Sr2ZrMoO6 (P21/c) | r2SCAN+U | main component Vzz of the EFG tensor at Sr: -3.75 ×10²¹ V/m² | EFG asymmetry (Sr): 0.66 | magnitude of the Sr quadrupole coupling constant: 27.6 MHz | highest zero-field quadrupole resonance frequency of the Sr nuclei: 4.44 MHz | main component Vzz of the EFG tensor at Zr: -5.32 ×10²¹ V/m² | EFG asymmetry (Zr): 0.46